Simulation summary

PBEsol ΔSCF on r2SCAN+rVV10 geometries gives a surface Ti atom (bonded to 5 N, and to Cl of the adsorbate; 0.1 Å above the adsorbate-free surface's top heavy atom; one of 2 alike) beside the adsorbed product of the step MoO2Cl* → MoO2* + Cl* (earlier: MoO2Cl2 dissociates at its bond to Cl) on bare TiN(100) surface (coverage = 0.86/nm2) (remark: its lab check passed, but had no case like this; the product may have lower forms) a core-level Ti 2p3/2 binding-energy shift (relative to the substrate's own line) of 0.52 eV.

r2SCAN ΔSCF on r2SCAN+rVV10 geometries gives a surface Ti atom (bonded to 8 Si, and to O of the adsorbate; level with the adsorbate-free surface's top heavy atom; one of 2 alike) beside intact adsorbed CF3COOH on TiSi2(001) (Strukturbericht C54, clean surface) (coverage = 0.64/nm2) (remark: its lab check passed, but had no case like this; the thin slab distorts; the surface is metastable, as it has a lower form) a core-level Ti 2p3/2 binding-energy shift (relative to the substrate's own line) of 0.56 eV, an initial-state part of the Ti 2p3/2 shift (relative to the substrate's own line) of 0.92 eV and a final-state (screening) part of the Ti 2p3/2 shift (relative to the substrate's own line) of -0.36 eV.